First-principles data

K$_3$TlIn$_2$Cl$_6$ (potassium thallium indium chloride) (C2/m) was studied in r²SCAN+rVV10, where its energy above hull equals 64 meV/atom, its cohesive energy equals 3.16 eV/atom, its density equals 3.39 g/cm³ and its formation energy with spin-orbit coupling equals -1.623 eV/atom.

Cs$_2$NpBr$_6$ (cesium neptunium bromide) (Fm$\bar{3}$m) was studied in r²SCAN+U (remark: One compound that might be among its lowest competing phases, CsNp2Br7 (structure by analogy, space group Pnma, with 40 atoms in its primitive cell), went uncalculated, so the energy above the hull may be too low), where its energy above hull equals 0.0 meV/atom.